{"formula": "second transition state in the aqueous cleavage of the Si-H bond of SiH(NH2)2-H (a cluster model of hydrogen-rich nitride or polysilazane) by HF", "case": "3 further explicit waters, etchant at 1 mol/L, associative path; at this point: Si-O forms and 2 H transfers", "xc": "B3LYP-D4/C-PCM", "Si–H(leaving group) distance [Å]": 1.478, "abs(ν_imag) [1/cm]": 111, "Si···O distance for the bond being formed [Å]": 2.677, "angle of the bond being formed to the leaving-group bond [°]": 71}
{"formula": "protonolysis reaction SiH₂ClN(CH₃)₂(g) + HCl(g) → SiHCl₂N(CH₃)₂(g) + H₂(g)", "xc": "ωB97X-D3(BJ)", "d(Si-H) for the reacting bond of reactant 1 [Å]": 1.48, "MBO of the reacting Si–H bond in reactant 1": 0.95, "first reactant's Hirshfeld charge on silicon [e]": 0.36, "d(H–Cl) of the reacting bond in the second reactant [Å]": 1.28, "H–Cl Mayer bond order in the second reactant (reacting bond)": 0.99}